First-principles data

At the HSE06 on r2SCAN geometries level, an O vacancy holding one H (charge 0; as H on metal; the missing O was bonded to 1 In and 2 Ga; nearest metals Ga at 1.7 Å, Ga at 1.7 Å, Zn at 2.9 Å, In at 3.4 Å and Zn at 3.5 Å) in a-InGaZnO4 cooled at a rate of 270 × 10¹² K/s (remark: not checked against measurements; a learned potential made the glass; this form is never the stable one in HSE06) shows a second-moment width √M2 of the full In, Ga and H ESR hyperfine envelope of 413.6 mT, a standard deviation of the full EPR spectrum due to In, Ga and H hyperfine splittings excluding the largest-contributing nucleus of 9.7 mT and an unpaired-spin participation ratio relative to the cell size (about 170 atoms) of 0.037. According to LAK ΔSCF on r2SCAN geometries, an O atom (neighbours Ga at 1.91 Å (which has 4 O), Ga at 1.98 Å (4 O), Zn at 2.03 Å (4 O), In at 2.29 Å (5 O); 3.05 Å from the defect) at an O vacancy (charge +2; the missing O was bonded to 2 In and 2 Zn; nearest metals Zn at 2.2 Å, Zn at 2.2 Å, Ga at 2.7 Å, In at 2.8 Å and In at 2.9 Å) in amorphous In-Ga-Zn oxide (In:Ga:Zn = 1:1:4) (remark: not checked against measurements; a learned potential made the glass; without the cell's charged background, about 0.2 eV higher per unit of positive charge) has an O 1s core-level shift (CLS) from the mean O binding energy in the pristine film of 0.82 eV. According to rev-vdW-DF2, the band of the antisymmetric Mo-Cl stretch of Cl bonded to Mo (one mode per cell) at the reacting site after the step O-MoCl4* + N2H4 → O-MoCl3(NHNH2)* + HCl (earlier: MoCl5 binds at O-H and loses Cl as HCl) on hydroxylated α-cristobalite SiO2(101) (single silanols, 4.9 OH/nm²) (supercell cross-section 1.6 nm²) (remark: the product may have lower forms) has a mean internuclear distance r of the bonds taking part in the stretch of 2.266 Å. According to r2SCAN+rVV10, an antiparallel bilayer of Bi2Se3 sliding from AbCaB CbAcB to AbCaB AcBaC stacking (stacking listed bottom to top, anions in uppercase) (remark: not checked against measurements) has an energy per unit length of a shear soliton (FK model) of 0.854 eV/nm, a tensile domain wall energy (Frenkel-Kontorova model) of 1.417 eV/nm and a Frenkel–Kontorova soliton width for a tensile wall of 6.07 nm. At the r2SCAN-D4//ωB97X-D3(BJ) level, gaseous Re(CH3N(CH3)NH)Cl4 (remark: the singlet is spin-contaminated, so the true gap may be twice this; strong spin-orbit coupling is left out) shows a singlet–triplet gap (ES − ET) of 46.1 kJ mol⁻¹. At the RPBE//rev-vdW-DF2 level, cleavage of SiHCl3* into SiHCl2* + Cl* on a CoSi2(111) slab terminated by Si and pre-covered by 3.4 acac per nm² (1.49 nm² cell, acac: acetylacetonate) (remark: the layer has a lower arrangement that the search missed; the barrier may be too high, as the path starts above the reactants' lowest state; counts from the reactant's rearranged layer; the top may be too high, as its layer is in a higher form than the reactant's; the barrier may be too low, as DFT didn't follow the whole path) shows a TS energy vs. gas-phase reactant of 2.96 eV. According to HSE06 on r2SCAN geometries, an In atom (bonded to 6 O; 3.57 Å from the defect) at an O vacancy (charge +2; the missing O was bonded to 2 Ga and 1 Zn; nearest metals Ga at 1.9 Å, Zn at 2.1 Å, Ga at 2.6 Å, Ga at 3.2 Å and Zn at 3.3 Å) in amorphous phase of In-Ga-Zn-O with 1:3:2 cation stoichiometry (remark: such values missed their lab check, which had only other elements; a learned potential made the glass) has a quadrupole coupling constant C_Q of ¹¹⁵In of 161 MHz. According to HSE06 (relaxed in HSE06), an O vacancy holding one H in amorphous In-Mg oxide (In:Mg = 5:1) (averaged over sites) (remark: a learned potential made the glass; not checked against measurements; only 6 of 12 sites gave a value; leaves out levels buried in the valence band, so may be too shallow; some of its traps are shallow in r2SCAN, and may ionise in a larger cell) has a filled Kohn-Sham defect level relative to the conduction band minimum, charge -1 of -0.70 eV. According to B3LYP-D4/C-PCM, the second transition state in the aqueous oxidation of the Si-Si bond of SiHF-Si on an edge of a ten-atom cage cut from silicon and capped with H, as on a (100) face (a cluster model of silicon) by H2SO5 (3 further explicit waters, etchant at 1 mol/L, its parts already together, multistep oxidation; at this point: Si-O forms, Si-Si breaks, O-O breaks and H transfer) has an interatomic distance r(Si-Si) for the bond to the departing group of 2.424 Å and an imaginary-mode frequency νi (magnitude) of 397 cm^-1. According to r²SCAN, an O atom (bonded to 2 Ga and 2 Zn; 3.07 Å from the defect) at an O vacancy holding one H (charge -1; as H on metal; the missing O was bonded to 2 Ga and 1 Zn; nearest metals Ga at 1.7 Å, Zn at 1.9 Å, Ga at 2.5 Å, Zn at 3.2 Å and Ga at 3.3 Å) in amorphous phase of In-Ga-Zn-O with 1:3:6 cation stoichiometry (remark: such values missed their lab check; a learned potential made the glass; it may ionize in a larger cell; metals trap two of the electrons, and in HSE06 such forms are almost never as stable as charge +1) has a C_Q (e²qQ/h) of ¹⁷O of 2.61 MHz and a η (EFG) of 0.88. According to r2SCAN+rVV10, an F atom (bonded to Si, and to Ga of the surface; F-Si 1.76 Å, F-surface Ga 2.04 Å) of intact adsorbed SiF4 on bare GaN(10-10) (coverage 1.01 per nm²) (remark: partly dissociated, with a bond stretched by over 18%) has a perpendicular height above the outermost heavy atom of the adsorbate-free substrate of 1.5 Å. According to r2SCAN-D4//ωB97X-D3(BJ), the gas-phase dissociative ionization e⁻ + WCl4(OiPr)2 → WCl4(OiPr)⁺ + OiPr + 2 e⁻ (remark: not checked against measurements) has a thermochemical threshold Eth(0 K) of 10.72 eV.